* Cr7Ge (Pm-3), +1% equibiaxial strain in (001): LDA density of states within about 0.2 eV of the Fermi level 0.960 states/eV per atom